DFT results

Rh2Pt9Zn in P4/mmm, #123 by DFT (r2SCAN) => Vzz(Rh) 0.73 ×10²¹ V/m², rhodium electric field gradient (EFG) asymmetry parameter 0.00, Vzz(Zn) -0.30 ×10²¹ V/m², zinc electric field gradient (EFG) asymmetry parameter 0.00, unsigned quadrupole coupling constant (QCC) of Zn 0.898 MHz, highest pure quadrupole resonance frequency of zinc 0.269 MHz
Mg3ZrZn4 in P4/mmm, #123 by DFT (r2SCAN) => Vzz(Zr) -2.95 ×10²¹ V/m², zirconium electric field gradient (EFG) asymmetry parameter 0.00, unsigned quadrupole coupling constant (QCC) of Zr 12.5 MHz, highest pure quadrupole resonance frequency of zirconium 3.76 MHz, Vzz(Zn) -2.07 ×10²¹ V/m², zinc electric field gradient (EFG) asymmetry parameter 0.92
Ca2MgSbN in P4/mmm by DFT (r2SCAN) => Vzz(Ca) -7.27 ×10²¹ V/m², calcium electric field gradient (EFG) asymmetry parameter 0.11, unsigned quadrupole coupling constant (QCC) of Ca 7.17 MHz, highest pure quadrupole resonance frequency of calcium 1.53 MHz, Vzz(Mg) -4.97 ×10²¹ V/m², magnesium electric field gradient (EFG) asymmetry parameter 0.00
ThCN in C2/m, #12 by DFT (r2SCAN) => Vzz(Th) 25.1 ×10²¹ V/m², thorium electric field gradient (EFG) asymmetry parameter 0.09, unsigned quadrupole coupling constant (QCC) of Th 1891 MHz, highest pure quadrupole resonance frequency of thorium 566 MHz, Vzz(C) -6.40 ×10²¹ V/m², carbon electric field gradient (EFG) asymmetry parameter 0.03
C4HCl2NO2 in P21/c, #14 by r2SCAN+rVV10 => Vzz(H) 2.89 ×10²¹ V/m², hydrogen electric field gradient (EFG) asymmetry parameter 0.16, unsigned quadrupole coupling constant (QCC) of H 0.200 MHz, highest pure quadrupole resonance frequency of hydrogen 0.158 MHz, Vzz(N) -6.61 ×10²¹ V/m², nitrogen electric field gradient (EFG) asymmetry parameter 0.26
CoPd5Cu2 in I4/mmm, #139 by DFT (r2SCAN) => Vzz(Co) -3.38 ×10²¹ V/m², cobalt electric field gradient (EFG) asymmetry parameter 0.00, unsigned quadrupole coupling constant (QCC) of Co 34.3 MHz, highest pure quadrupole resonance frequency of cobalt 7.36 MHz, Vzz(Cu) 1.47 ×10²¹ V/m², copper electric field gradient (EFG) asymmetry parameter 0.46
Y2CoRhGa in Imm2, #44 by DFT (r2SCAN) => Vzz(Rh) -9.40 ×10²¹ V/m², rhodium electric field gradient (EFG) asymmetry parameter 0.91, Vzz(Ga) -7.45 ×10²¹ V/m², gallium electric field gradient (EFG) asymmetry parameter 0.92, unsigned quadrupole coupling constant (QCC) of Ga 30.8 MHz, highest pure quadrupole resonance frequency of gallium 17.4 MHz
LaNbMnGe2 in I-4m2 by DFT (r2SCAN) => Vzz(La) -5.91 ×10²¹ V/m², lanthanum electric field gradient (EFG) asymmetry parameter 0.00, unsigned quadrupole coupling constant (QCC) of La 29.4 MHz, highest pure quadrupole resonance frequency of lanthanum 6.31 MHz, Vzz(Nb) -2.51 ×10²¹ V/m², niobium electric field gradient (EFG) asymmetry parameter 0.00
SrFeB in P4/nmm, #129 by r2SCAN+rVV10 => Vzz(B) 1.31 ×10²¹ V/m², boron electric field gradient (EFG) asymmetry parameter 0.00, unsigned quadrupole coupling constant (QCC) of B 1.29 MHz, highest pure quadrupole resonance frequency of boron 0.644 MHz
CaAc2ZrO6 in P21/c by DFT (r2SCAN) => Vzz(Ca) 0.61 ×10²¹ V/m², calcium electric field gradient (EFG) asymmetry parameter 0.50, unsigned quadrupole coupling constant (QCC) of Ca 0.602 MHz, highest pure quadrupole resonance frequency of calcium 0.126 MHz, Vzz(Ac) -28.3 ×10²¹ V/m², actinium electric field gradient (EFG) asymmetry parameter 0.23
Sc2MgCo2 in Immm, #71 by DFT (r2SCAN) => Vzz(Sc) -1.81 ×10²¹ V/m², scandium electric field gradient (EFG) asymmetry parameter 0.27, unsigned quadrupole coupling constant (QCC) of Sc 9.62 MHz, highest pure quadrupole resonance frequency of scandium 2.05 MHz, Vzz(Mg) 2.55 ×10²¹ V/m², magnesium electric field gradient (EFG) asymmetry parameter 0.44
Ba2Pt6SnAs in C2/m by DFT (r2SCAN) => Vzz(As) -3.67 ×10²¹ V/m², arsenic electric field gradient (EFG) asymmetry parameter 0.58, unsigned quadrupole coupling constant (QCC) of As 27.6 MHz, highest pure quadrupole resonance frequency of arsenic 14.5 MHz